Computed values

Compound  Symmetry  Case  Theory  Remark  Result
gas-phase dissociative ionization e⁻ + SiH3(hmds) → SiH2(hmds)⁺ + H + 2 e⁻  -  hmds: bis(trimethylsilyl)amido  PBE0-D3(BJ)//ωB97X-D3(BJ)  not checked against measurements  reaction threshold energy from thermochemistry at 0 K 9.72 eV
HfSi  Pnma  0.2 at.% excess Hf  PBEsol + transition-state theory with r2SCAN vibrations  the same calculation in r2SCAN missed its lab check on diffusion in compounds; a lower path may exist  local Arrhenius slope at 300 °C, as an activation energy, of the net-transport (not tracer) diffusivity of Hf in the b direction 1.89 eV; log10 D_Hf (cm²/s) at 100 °C, ∥ b, net transport, not tracer -30.9; log10 D_Hf (cm²/s) at 300 °C, ∥ b, net transport, not tracer -22.0; log10 D_Hf (cm²/s) at 400 °C, ∥ b, net transport, not tracer -19.5
GaN (wurtzite), Gd content 4.17% of cation sites  -  unstressed, one Ga46Gd2N48 SQS, +P to −P along the lowest unconstrained path located, 48 f.u. switched  HSE06 on r2SCAN+rVV10 geometries  4f levels left out  calculated Eg (at the transition state) 3.01 eV
pristine W(110)  -  pentakis(dimethylamido)tantalum adsorbed on a full inhibitor layer of aniline (bound by aniline → C6H6N* + ½ H2; 2.0 per nm²), less one molecule per cell,, A = 1.48 nm² per cell  transition-state theory on r2SCAN+rVV10  not checked against measurements; with estimated vibrations  Arrhenius activation energy Ea,des for desorption of the intact molecule, T = 250 °C 1.14 eV; log10 of the prefactor of molecular desorption in s⁻¹ at 250 °C 19.6; log10[k_des,mol (s⁻¹)] at 150 °C 6.0; log10[k_des,mol (s⁻¹)] at 250 °C 8.6; log10[k_des,mol (s⁻¹)] at 350 °C 10.4
Al  Fm-3m  cleavage fracture along a (111) sheet of H_i defects, H coverage 3.63 atoms nm⁻² or 1 per 4 primitive 1×1 cells, no net cell charge, cleavage through a 2.30 Å interlayer gap  PBEsol on rescaled r2SCAN geometries  not checked against measurements  relaxed cleavage energy (sum over both faces) 1.653 J/m2
alpha-quartz SiO2  P3221  vacancy of Si, net spin 1 μB at charge -1 and 0 μB at charge -2, in a metastable form at charge -1  HISS  one charge is never the lowest (negative U); such values missed their lab check  ΔE_rel at q = -1, initial geometry q = -2 1.42 eV; SHR in charge state -1, from the geometry of charge state -2 30; effective phonon energy ħΩ in charge state -1, along the -1/-2 configuration coordinate 39 meV; ΔE_rel at q = -2, initial geometry q = -1 1.46 eV; SHR in charge state -2, from the geometry of charge state -1 29; effective phonon energy ħΩ in charge state -2, along the -1/-2 configuration coordinate 43 meV
EI fragmentation MoO + e⁻ → O⁺ + Mo + 2e⁻ in the gas phase  -  -  B2GP-PLYP-D3(BJ)//ωB97X-D3(BJ)  not checked against measurements  reaction threshold energy from thermochemistry at 0 K 19.10 eV
single Pt-for-Mo substitution in the uppermost atomic plane of Mo(110)  -  -  rev-vdW-DF2  -  height of Pt relative to the top atomic plane of the clean surface -0.01 angstrom; off-center displacement of Pt 0.01 angstrom; minimum Pt–Mo interatomic distance 2.71 angstrom; Bader net atomic charge Q(Pt) -1.14 e; maximum atomic displacement d_max in the host 0.09 angstrom
amorphous In-Ga-Zn oxide (In:Ga:Zn = 5:1:6)  -  O atom (bonded to 2 In, 1 Ga and 1 Zn; 3.89 Å from the defect) at interstitial H (charge +1; as a hydroxyl; nearest metals Zn at 2.5 Å, Zn at 2.6 Å, In at 2.7 Å, In at 3.0 Å and Zn at 3.3 Å)  DFT-r2SCAN  not checked against measurements; a learned potential made the glass; without the cell's charged background, about 0.2 eV higher per unit of positive charge; with the core hole its sign may differ  initial-state O 1s core-level binding energy shift relative to the O average in the defect-free film 0.85 eV; defect-induced initial-state shift in the O 1s binding energy of the same atom 0.21 eV
amorphous HfO2 with 6.7 OH per nm²  -  reaction O-H* + HfCl4 → O-HfCl3* + HCl at a full inhibitor layer of 2,2,6,6-tetramethyl-3,5-heptanedione (enol) (bound by Hthd + OH* → C11H19O2* + H2O; 1.7 per nm²), 1.19 nm² cell  rev-vdW-DF2//r2SCAN+rVV10  not checked against measurements; a surface atom is drawn up, over an unknown barrier; one patch of a glass that a learned potential made  E(separated products) − E(separated reactants) 0.83 eV
N dangling bond (backed by three Ga) near the interface of SiO2 on the polar faces of Al0.25Ga0.75N  -  0.9 Å into the Al0.25Ga0.75N from interface 2, the N face, (000-1), of Al0.25Ga0.75N against SiO2, total charge 0, reaction: N• + H2 → N-H + H  LC-ωPBE  one path at one site in one model; a route with other bond changes is lower; a higher saddle may be missing; not checked against measurements  TS energy referenced to the separated reactants, neutral dangling bond and gas-phase H2 1.15 eV
AlN:Zn,Si (8.33 and 8.33 cat%, respectively), layered hexagonal structure with the layers fixed flat  -  in-plane cell vectors of the wurtzite phase's (0001) plane scaled by +2% biaxial strain, one special quasi-random Al40Zn4Si4N48 cell  HSE06 on r2SCAN+rVV10 geometries  not checked against measurements  film energy relative to the wurtzite-type film 314.4 meV per formula unit
elementary step MoCl4* → MoCl3* + Cl* on Si-terminated MoSi2(10-11) (hexagonal phase)  -  -  harmonic transition-state theory on r2SCAN+rVV10//rev-vdW-DF2  the same calculation in rev-vdW-DF2 missed its lab check on barriers; the surface itself rearranges; the barrier may be too low, as DFT didn't follow the whole path  log10 of the forward rate coefficient in s⁻¹ at 200 °C 10.4; log10 of the forward rate coefficient in s⁻¹ at 300 °C 10.8; log10 of the forward rate coefficient in s⁻¹ at 400 °C 11.0; lg(k_rev/s⁻¹) at 300 °C, site-normalised, unit coverages 1.9; log10 of the reactive sticking probability at 300 °C 0.0
β-Si3N4  P63/m  Si on N's site, charge +2, spin 1/2, on the N site with 3 Si at a mean 1.73 Å, about C1 symmetry, nucleus: N with 3 Si at 1.68 to 1.75 Å, 3.03 Å from the atom with the most spin  r2SCAN on HSE06 geometries  -  CQ(¹⁴N) -1.61 MHz; Voronoi spin population of the atom 0.095 electrons
gas-phase dissociation Si(nPr)F2 → SiF2 + nPr  -  -  CCSD(T)//ωB97X-D3(BJ)  not checked against measurements  bond cleavage energy at 0 K 1.61 eV
gaseous RhH(PF3)2  -  name: hydridobis(trifluorophosphine)rhodium  binary-encounter-Bethe (BEB) theory on Hartree-Fock orbitals with an ωB97M-V threshold  not checked against measurements; Hartree-Fock's electronic state may differ from DFT's  total electron impact ionisation cross-section at 10 eV 0.132 Å²; total electron impact ionisation cross-section at 12 eV 0.539 Å²; total electron impact ionisation cross-section at 15 eV 1.54 Å²; total electron impact ionisation cross-section at 20 eV 3.48 Å²; total electron impact ionisation cross-section at 30 eV 8.03 Å²; total electron impact ionisation cross-section at 50 eV 12.9 Å²
gas-phase reaction MoCpEt(CO)3 + NH3 → MoCp(NH2)(CO)3 + C2H6  -  -  transition-state theory on PBE0-D3(BJ)  not checked against measurements; the barrier from the reactants' complex may be much higher  log10 of the rate per molecule in s⁻¹ at a co-reactant partial pressure of 100 Pa and 200 °C -21.2; log10 of the rate per molecule in s⁻¹ at a co-reactant partial pressure of 100 Pa and 300 °C -17.0; log10 of the rate per molecule in s⁻¹ at a co-reactant partial pressure of 100 Pa and 400 °C -14.0
cyclo[C(CH2CH3)CH2CH2CH2CH2] adsorbate on the Si-terminated IrSi(011) facet (axes b < a < c)  -  -  RPBE//rev-vdW-DF2  the same calculation in rev-vdW-DF2 missed its lab check  E_form using CH4 gas and H2 gas as references 6.32 eV
V_O near the SiO2/4H-SiC(1-100) interface  -  layer: amorphous SiO2, distance from interface 2: 5.5 Å, bonded atoms: 2 Si  HISS  one site in one model; the same calculation in HSE06 missed its lab check  U_eff (q = +1) -1.22 eV
zinc blende AlN with Sc on 12.5% of the cation sites  -  stress-free, one quasi-random Al42Sc6N48 cell  DFT-r2SCAN  not checked against measurements  energy referenced to the wurtzite polymorph 67.0 meV per formula unit
dissociation of adsorbed Si2H6 into adsorbed SiH3SiH2 and an adsorbed H atom on Si-terminated MnP-type RhSi(011) (axes b < a < c)  -  -  harmonic transition-state theory on optB88-vdW//rev-vdW-DF2  the same calculation in rev-vdW-DF2 missed its lab check on barriers; no saddle, as the path falls straight to the products  log10 of the forward rate coefficient in s⁻¹ at 200 °C 12.3; log10 of the forward rate coefficient in s⁻¹ at 300 °C 12.5; log10 of the forward rate coefficient in s⁻¹ at 400 °C 12.5; log10 of the reactive sticking probability at 300 °C 0.0
Si(100)(2×1) saturated with one OH/H pair per dimer (all OH on one side of the row)  -  reaction Mo(CO)6 → Mo(CO)5* + CO, lateral cell area 1.18 nm², under 10 Pa of gas  transition-state theory on HSE06-D3(BJ)//r2SCAN+rVV10  r2SCAN+rVV10 missed its lab check on sticking probabilities  log10 of the net rate per site in s⁻¹ at 150 °C, for this reaction in the absence of competing ones -10.4; log10 of the net rate per site in s⁻¹ at 250 °C, for this reaction in the absence of competing ones -8.5; log10 of the net rate per site in s⁻¹ at 350 °C, for this reaction in the absence of competing ones -7.1; log10 of the net rate per site in s⁻¹ at 450 °C, for this reaction in the absence of competing ones -6.1
the bcc Mo(110) / CsCl-type NiAl(110) junction  -  listed from the bottom up, matched at 6:4 surface cells, strained by up to 2.5%, each crystal's close-packed rows turned from the last one's by 16°  PBEsol + Landauer transport  the same calculation in r2SCAN missed its lab check on sharp joins of pure metals; an idealized interface  specific resistance 1.61 fΩ m²; ⟨R⟩ for electrons impinging from the bottom Mo lead 65.7 %; average electron reflection probability on incidence from the upper NiAl 62.4 %; G/A (Landauer) 0.3987 ×10¹⁵ S/m²
Hf0.5Zr0.5O2 with the tetragonal P42/nmc structure  -  εxx = εyy = -1% referred to the polar phase's (111) plane, this phase's own lowest-energy orientation, one SQS realization, Hf16Zr16O64  DFT-r2SCAN  not checked against measurements  calculated Eg 4.81 eV